{"compound": "amorphous In-Ga-Zn oxide (In:Ga:Zn = 1:3:2)", "system": "Zn atom (bonded to 4 O; 3.39 Å from the defect) at an O vacancy holding one H (charge -1; as H on metal; the missing O was bonded to 2 In and 1 Ga; nearest metals In at 1.4 Å, In at 1.8 Å, Ga at 2.3 Å, Zn at 3.4 Å and Zn at 3.4 Å)", "method": "r²SCAN", "remark": "not checked against measurements; a learned potential made the glass; metals trap two of the electrons, and in HSE06 such forms are almost never as stable as charge +1; without the cell's charged background, about 0.2 eV higher per unit of positive charge; with the core hole its sign may differ", "Zn 1s XPS binding energy shift (initial-state approximation) referenced to the mean of all Zn sites in the defect-free film [eV]": -0.17, "Zn 1s binding energy shift without final-state effects, relative to the same atom in the absence of the defect [eV]": -0.14}
{"compound": "Hf(HN(CH3)2)(NH2)/HfN(100) (Hf/N-terminated)", "method": "optB88-vdW//rev-vdW-DF2", "remark": "the same calculation in rev-vdW-DF2 missed its lab check; the program warned about an electronic state", "E_f (vs. Hf(s), CH4(g), NH3(g), H2(g)) [eV]": 0.47}
{"compound": "the reaction CHNH2* → NH2* + CH* on Mo(110)", "method": "RPBE//rev-vdW-DF2", "activation energy from the adsorbed reactant [eV]": 0.59}
{"compound": "CCHCO* dissociation into CHC* and CO* on Ir(211)", "method": "rev-vdW-DF2", "TS bond distance of the cleaving C–C bond [Å]": 1.74, "rigid-slab imaginary frequency at the first-order saddle point, given as a positive number [cm-1]": 425, "net Bader charge of the adsorbate at the transition state [e]": -0.58, "change in forward activation energy on including zero-point energy [eV]": -0.06}
{"compound": "amorphous InGaZnO4 with 6.9 OH/nm²", "system": "reaction BuSH → SBu* + H* (by S-H scission; BuSH = butanethiol), supercell area 1.16 nm², p_gas = 10 Pa", "method": "transition-state theory on r²SCAN+rVV10", "remark": "this method missed its lab check on sticking probabilities; a lower path may exist; one patch of a glass that a learned potential made; the product can fall back, so it assumes a further step that takes 1 s; the slab has a lower form; with estimated vibrations", "log10 of net reaction events per site per second at 150 °C, disregarding competing reactions": 3.9, "log10 of net reaction events per site per second at 250 °C, disregarding competing reactions": 2.6, "log10 of net reaction events per site per second at 350 °C, disregarding competing reactions": 0.1, "log10 of net reaction events per site per second at 450 °C, disregarding competing reactions": -1.9}
{"compound": "gaseous MoCpCl2", "system": "name: dichloro(cyclopentadienyl)molybdenum", "method": "ωB97M-V//ωB97X-D3(BJ)", "proportion of Mo 4d character in the vertically ionised molecular orbital [%]": 64, "proportion of Cl 3p character in the vertically ionised molecular orbital [%]": 28, "proportion of C 2p character in the vertically ionised molecular orbital [%]": 5, "√⟨r²⟩ of the orbital emptied upon vertical ionization [Å]": 1.7}
{"compound": "CuAl", "space_group": "C2/m", "system": "jump of one host Cu atom into a neighboring Cu vacancy, 2.54 Å jump with fractional vector 0.11, 0, -0.23, from the 2a Cu site to the 4i Cu site whose nearest neighbor is Al at 2.49 Å, cell with β = 125°", "method": "r²SCAN + a wind-force scattering model", "remark": "this method missed its lab check", "electron-wind parameter K = ρZ_wind for I ∥ jump vector, counted negative when the wind drives the atom along the electron flow [μΩ cm]": -112}
{"compound": "gas-phase fragmentation [MoF5(SH)]⁺ (rearranged structure) → F⁺ + MoF4(SH)", "method": "ωB97M-V//ωB97X-D3(BJ)", "remark": "not checked against measurements", "dissociation energy D_0 [eV]": 10.56}
{"compound": "Cu2O", "space_group": "Pn-3m", "system": "Na on Cu's site next to interstitial H, charge 0, C1 but nearly Cs symmetry, local vibrational mode: the highest of 3", "method": "r²SCAN", "deuterium isotopic shift Δν in the harmonic approximation (D substituted for the defect H) [cm-1]": -329.7, "H/D wavenumber ratio in the harmonic approximation on deuteration of the defect": 1.393}
{"compound": "dried amorphous SiO2 surface with strained, exposed Si and a free OH density of 1.4 nm⁻²", "system": "Cl atom (in AlCl2; bonded to Al) of reacted AlCl3 (split into AlCl2 (on O) and Cl (on Si)), surface coverage 0.69 nm⁻²", "method": "HSE06 ΔSCF on r²SCAN+rVV10 geometries", "remark": "its lab check passed, but had no case like this; one small patch, and a learned potential made the glass; the surface is metastable, as it has a lower form; other products may be lower", "Cl 2p3/2 core-electron binding energy (CEBE) from the adsorbate-free substrate's vacuum level on a scale anchored to one measured line [eV]": 204.62}
{"compound": "hydrogenated amorphous silicon nitride (SiN:H) with 20% H (modelled as Si44N62H26)", "system": "one Xe atom, at one cell's bottleneck, in a ring of 8 Si and 8 N atoms, centred 1.27 Å from the nearest atom of the undisturbed glass, closest contact Xe to H 2.46 Å, at the transition state", "method": "r²SCAN+rVV10", "remark": "the glass is a bond-switching model", "Bader atomic charge Q(Xe) [e]": 0.04, "largest single-atom displacement of the glass network [Å]": 1.33, "deformation energy of the glass [eV]": 1.99}
{"compound": "indium zinc oxide (amorphous, 1 In per 3 Zn)", "system": "In atom (neighbours O at 2.03, 2.09, 2.12, 2.24 and 2.26 Å; nearest metal Zn at 3.01 Å; 3.2 Å from the defect) at interstitial H (charge 0; as H on metal; nearest metals Zn at 1.8 Å, Zn at 2.0 Å, In at 2.3 Å, In at 3.0 Å and Zn at 3.1 Å)", "method": "LAK on r²SCAN geometries", "remark": "a learned potential made the glass; the structure isn't a minimum in HSE06; the isotropic part lacks core polarization; this form is never the stable one in HSE06", "Fermi contact term for ¹¹⁵In [MHz]": -53.2, "¹¹⁵In hyperfine coupling tensor principal component (smallest in magnitude) [MHz]": -52.9, "intermediate-magnitude principal value of the ¹¹⁵In hyperfine tensor [MHz]": -53.0, "principal ¹¹⁵In hyperfine coupling constant of greatest magnitude [MHz]": -53.7}
{"compound": "reaction intermediate of TiCl4 + BH3 → TiHCl3 + BH2Cl (ligand exchange, gas phase)", "system": "singlet state, old and new bonds both present", "method": "PBE0-D3(BJ)//ωB97X-D3(BJ)", "remark": "not checked against measurements", "relative enthalpy at 298 K (vs. separated reactants) [kJ mol⁻¹]": -73.6}
{"compound": "H2O2 + Ge(OH)3(OGeH3) → Ge(OH)3(OOH) + GeH3(OH) (in water)", "system": "1 mol dm⁻³ in pure water, undissociated forms, no explicit solvent", "method": "ωB97M-V/SMD//B3LYP-D4", "remark": "checked against only a few measurements", "reaction free energy at 25 °C [kJ mol⁻¹]": 20.0, "ΔE_rxn (electronic) [kJ mol⁻¹]": 23.4}
{"compound": "Sr in place of Hf at the 180° domain wall on (010) in polar orthorhombic (Pca21) HfO2", "system": "with the tetragonal pattern kept and the polar layers in register, charge -2, defect at (0, 0, 0) of the non-polar parent's cell, one defect per 53 Å² of wall", "method": "r²SCAN on r²SCAN+rVV10 geometries", "remark": "not checked against measurements; uncorrected for its images' field, which can attract the wall", "absolute energy difference between the two domains [eV]": 0.002}
{"compound": "P2 adsorbed on the Ru(10-15) surface", "method": "optB88-vdW//rev-vdW-DF2", "remark": "the same calculation in rev-vdW-DF2 missed its lab check; some starts fell apart, so it may be short-lived", "reaction energy of formation from gaseous PH3 and gaseous H2 [eV]": -3.92}
{"compound": "reaction Ga(CH3)3(g) + SiH2Cl2(g) → Ga(SiHCl2)(CH3)2(g) + CH4(g)", "method": "ωB97X-D3(BJ)", "interatomic distance R(Ga-Si) of the newly created bond in the first product [Å]": 2.40, "Mayer bond order between the newly bonded Ga and Si atoms in the first product": 0.84, "Hirshfeld charge of Ga in the first product [e]": 0.44, "distance between the newly bonded H and C atoms in the second product [Å]": 1.10, "Mayer bond order of the new H-C bond in the second product": 1.00}
{"compound": "the reaction Al(CH3)Cl* → AlCl* + CH3* on Co(0001)", "method": "harmonic transition-state theory on optB88-vdW//rev-vdW-DF2", "remark": "the same calculation in rev-vdW-DF2 missed its lab check on barriers; no saddle, as the path falls straight to the products", "log10 of the rate constant of the forward reaction in s⁻¹ at 200 °C": 8.7, "log10 of the rate constant of the forward reaction in s⁻¹ at 300 °C": 9.2, "log10 of the rate constant of the forward reaction in s⁻¹ at 400 °C": 9.5, "log10 of the reverse rate constant in s⁻¹ at 300 °C, per site at unit coverages": 9.1}
{"compound": "adsorbed CH2CCHCCH on Al-terminated θ-CuAl2(001)", "method": "r²SCAN+rVV10//rev-vdW-DF2", "remark": "the same calculation in rev-vdW-DF2 missed its lab check", "adsorption energy (negative values indicate binding) [eV]": -3.66, "reaction energy of formation from gaseous CH4 and gaseous H2 [eV]": 6.67}
{"compound": "β-Ga2O3", "system": "complex of the oxygen self-interstitial and the oxygen self-interstitial (O_i–O_i), charge -1, spin 1/2, about Ci symmetry, nucleus: O with 4 Ga at 1.98 to 2.13 Å, 2.34 Å from the atom with the most spin, mean of 2 alike", "method": "HSE", "remark": "this charge is never the stable one", "isotropic hyperfine parameter a for ¹⁷O [MHz]": -16.1, "¹⁷O anisotropic HFCC A_aniso (A∥ = A_iso + 2A_aniso) [MHz]": -6.58, "¹⁷O quadrupolar coupling constant CQ [MHz]": -1.36, "nuclear quadrupole coupling asymmetry η": 0.48, "∫(ρ↑ − ρ↓) dV over the atom's Voronoi cell [electrons]": 0.035, "s contribution to the site's PAW-sphere spin magnetisation [electrons]": 0.002}
{"compound": "C54 TiSi2(001) / 4 atomic planes of bcc Mo(110) / C54 TiSi2(001) junction", "system": "bottom → top, 4:11:4 in-plane cells, strain ε_max = 2.6%, twist between close-packed rows θ12 = 13° and θ23 = 13°, a < b < c", "method": "LAK + Landauer transport", "remark": "the same calculation in r2SCAN missed its lab check on sharp joins of pure metals; an idealized interface", "specific resistance [fΩ m²]": 2.62, "mean electron reflectance [%]": 58.4, "specific Landauer conductance (per unit area) [×10¹⁵ S/m²]": 0.2225}
{"compound": "cubic TiN", "space_group": "Fm-3m", "system": "solute Au atoms, rich limits from the elemental reference phases or the onset of spontaneous vacancy formation, neglecting secondary compound phases", "method": "optB86b-vdW on r²SCAN geometries", "remark": "not checked against measurements", "Q_int (equilibrium, Ti-rich, from the most stable site) [eV]": 8.38, "Q_int (equilibrium, N-rich, from the most stable site) [eV]": 8.63}
{"compound": "gas-phase dissociative electron attachment e⁻ + BiMe2 → BiMe⁻ + CH3", "method": "PBE0-D3(BJ)//ωB97X-D3(BJ)", "remark": "not checked against measurements", "minimum energy thermochemically required for the reaction at 0 K [eV]": 0.76}
{"compound": "a-In–Ga–Zn–O with cation ratio In:Ga:Zn = 4:2:3", "system": "O atom (bonded to 4 In; 2.44 Å from the defect) at an O vacancy holding two H (charge +2; as one H on metal and a hydroxyl; the missing O was bonded to 3 In; nearest metals In at 2.1 Å, In at 2.5 Å, Zn at 2.8 Å, In at 2.9 Å and Zn at 3.4 Å)", "method": "HSE06 on r²SCAN geometries", "remark": "such values missed their lab check; a learned potential made the glass", "C_Q(¹⁷O) [MHz]": 2.90}
{"compound": "amorphous In-Ga-Zn oxide (In:Ga:Zn = 1:3:6)", "system": "O atom (bonded to 1 In, 1 Ga and 2 Zn; 2.66 Å from the defect) at an O vacancy holding two H (charge 0; as two H on metals; the missing O was bonded to 1 Ga and 3 Zn; nearest metals Ga at 1.9 Å, Zn at 2.0 Å, Zn at 2.0 Å, Zn at 2.3 Å and Ga at 3.4 Å)", "method": "r²SCAN", "remark": "not checked against measurements; a learned potential made the glass; with the core hole its sign may differ", "O 1s XPS binding energy shift (initial-state approximation) referenced to the mean of all O sites in the defect-free film [eV]": 0.58, "O 1s binding energy shift without final-state effects, relative to the same atom in the absence of the defect [eV]": 0.08}
{"compound": "single-layer Bi2Se3 on top of polar single-layer α-In2Se3", "system": "(1×1)/(1×1) cell, lattice mismatch taken up by the polar layer, its dipole and fourfold-coordinated side facing Bi2Se3", "method": "HSE06 on r²SCAN+rVV10 geometries", "remark": "not checked against measurements", "VB maximum at 0.36 of the Γ-to-M segment (upper vacuum level set to zero) [eV]": -5.738, "fraction of the VBM state localized on layer 1 from the bottom [%]": 100, "fraction of the VBM state localized on layer 2 from the bottom [%]": 0.00, "E_CBM(Γ) − E_vac (top side) [eV]": -4.961, "layer 1 contribution to the CBM (layers counted from the bottom) [%]": 5, "layer 2 contribution to the CBM (layers counted from the bottom) [%]": 95}
{"compound": "isolated neutral S–Ar atom pair", "system": "spin treatment: unrestricted, state: lowest found", "method": "scalar-relativistic ωB97M-V", "remark": "unlike r2SCAN's", "net number of unpaired electrons at 0.15 Å": 0.00, "net number of unpaired electrons at 0.2 Å": 0.00, "net number of unpaired electrons at 0.25 Å": 0.00, "net number of unpaired electrons at 0.7 Å": 2}
{"compound": "gas-phase oxidative addition Ir(hfac)(CO) + SiH4 → IrH(SiH3)(hfac)(CO)", "system": "hfac: hexafluoroacetylacetonate", "method": "ωB97M-V//ωB97X-D3(BJ)", "remark": "this method missed its lab check on transition metals' reaction enthalpies", "reaction enthalpy ΔHr (298 K) [kJ mol⁻¹]": -248.6, "reaction free energy ΔG at 100 °C and 1 bar [kJ mol⁻¹]": -194.9, "reaction free energy ΔG at 200 °C and 1 bar [kJ mol⁻¹]": -179.9, "reaction free energy ΔG at 300 °C and 1 bar [kJ mol⁻¹]": -164.9, "reaction free energy ΔG at 400 °C and 1 bar [kJ mol⁻¹]": -150.0}
{"compound": "the reaction Mo((CH3)3CN)2(N(CH3)2)2(NH3)* → Mo((CH3)3CN)2(N(CH3)2)(NH3)* + N(CH3)2* on Mo/N-terminated β-Mo2N(001)", "method": "r²SCAN+rVV10//rev-vdW-DF2", "remark": "this method puts whole depositions too far uphill; the program warned about an electronic state", "ΔrE for separately adsorbed species [eV]": -0.28}
{"compound": "amorphous In-Zn oxide (In:Zn = 1:1)", "system": "O atom (neighbours In at 2.05 Å (which has 5 O), In at 2.09 Å (5 O), In at 2.17 Å (6 O); 2.53 Å from the defect) at an O vacancy holding one H (charge +1; as H on metal; the missing O was bonded to 4 In; nearest metals In at 2.1 Å, In at 2.2 Å, In at 2.2 Å, In at 2.4 Å and Zn at 3.5 Å)", "method": "r²SCAN", "remark": "not checked against measurements; a learned potential made the glass; without the cell's charged background, about 0.2 eV higher per unit of positive charge; with the core hole its sign may differ", "O 1s XPS binding energy shift (initial-state approximation) referenced to the mean of all O sites in the defect-free film [eV]": -0.09, "O 1s binding energy shift without final-state effects, relative to the same atom in the absence of the defect [eV]": 0.35}
{"compound": "first transition state in the aqueous cleavage of the Si-O bond of Si(OH)3-OGe(OH)3 (a cluster model of SiGe's oxide) by water (helped by H3PO4)", "system": "3 further explicit waters, etchant at 1 mol/L, associative path; at this point: Si-O forms", "method": "ωB97M-V/SMD//B3LYP-D4", "bond order (Wiberg) of the Si–O linkage to the departing fragment": 0.73, "IAO partial charge of the central Si [e]": 1.90, "IAO atomic charge on the departing O atom [e]": -0.98, "Wiberg bond index (WBI) for the incipient Si–O bond": 0.22}
{"compound": "HF-assisted hydrolysis of the Ge–Ge bond in the germanium cluster model Ge(GeH3)(OH)2-GeH3 in aqueous solution", "system": "direct reaction in 1 M etchant without forming an adduct, 3 extra explicit solvent waters", "method": "ωB97M-V/SMD//B3LYP-D4", "remark": "this method missed its lab check; ωB97M-V's barriers for Ge and SiGe are far above those from measured etch rates", "effective activation Gibbs energy at 25 °C (maximum rise above the lowest preceding minimum, reactants included) [kJ mol⁻¹]": 147.5, "log10 of the Eyring rate constant per bond (s⁻¹) at 25 °C and 1 M etchant": -13.1, "log_10 of the second-order transition-state theory rate constant per bond in M⁻¹ s⁻¹ (25 °C, dilute limit)": -13.1}